Calculated properties

Crystal  Space group  System  Theory  Electronic density of states near the Fermi level (within about 0.4 eV) [states/eV per atom]
Nb2CAs MAX phase  -  neutral As antisite on the C site (AsC), 32-atom cell  GGA-PBEsol  0.366
trigonal Pt5S2Se8  P-3m1, No. 164  Bi atom occupying a Se lattice site (BiSe) (site 2 of 4), 1 in 32  rev-vdW-DF2  0.248
delta-Pd2Al3  P-3m1, No. 164  -  GGA-PBE  0.250
LiCoSc2  Fm-3m  -  r2SCAN+rVV10  0.628
monoclinic Nb3S2O2  Pm, No. 6  P atom occupying a S lattice site (PS) (site 3 of 4), 25% P  r²SCAN  0.430
trigonal TiTa3Al2C2  P3m1, No. 156  Ge atom occupying a C lattice site (GeC) (next to 6 Ta), 1 in 8  r2SCAN+rVV10  0.355
trigonal ScCuSi  P31m, No. 157  -  r2SCAN+D3(BJ)-ATM  0.210
tetragonal LaNi2SnSi  I4mm, No. 107  In atom occupying a Si lattice site (InSi), 1 in 5  GGA-PBE  0.684